## PtAg2Cu3 in Cm
EAM (force field) results
remark: without LO-TO splitting
highest optical phonon frequency at Γ: 218 1/cm

## CuAgCl2 in P-4m2
GFN1-xTB (tight binding) results
remark: doubtful: it relaxed to a cell whose proportions differ from the given one's by over 8%
effective mass of electrons: 0.69 m_e

## Ti2Ta2Co5Ni in P4mm, uniaxial strain ∥ [001]: -1%
PBEsol results
volume per atom: 13 Å³/atom

## PdMnTe2Se2 in P2/m
PET-OMat-S (machine-learned potential) results
softest optical mode frequency at q = 0 (negative if unstable): 68.39 1/cm

## RhPtCu6 in P-6m2
SevenNet-l3i5 (machine-learned potential) results
VRH shear modulus G: 42.82 GPa
Young's modulus (Voigt–Reuss–Hill average): 118.6 GPa
C11: 232.5 GPa
C12: 163.3 GPa
C13: 118.4 GPa
C33: 272.6 GPa

## ordered Na0.5Li0.5S in P-6m2
PBEsol+D3(BJ) results
heat of formation: -1.0 eV/atom

## ordered Sn0.25Ge0.75Se in Pm
LDA results
remark: doubtful: it includes the strain energy of another functional's geometry
heat of formation: -0.2 eV/atom

## BiI3 in C2/m
PBE+D3(BJ) results
remark: without LO-TO splitting
highest optical phonon frequency at Γ: 137 1/cm

## In3GaSe4 in P3m1, +1% uniaxial strain along [11-20]
PBE+D3(BJ) results
average transverse strain: -0.249 %

## SrAl2TiO6 in R32
MACE-MPA-0+D3(BJ) (machine-learned potential) results
volume per atom: 10 Å³/atom

## ZrSeTe, isolated sheet, uniaxial ΔL/L_0 = +0.8% along the in-plane direction orthogonal to a shortest lattice vector
PBEsol results
workfunction: 5.0 eV

## SnGe2Si3N8 in Pm
PBE results
minimum first-shell coordination distance d_min of Sn: 1.977 Å
longest Sn bond length in the first coordination shell: 2.026 Å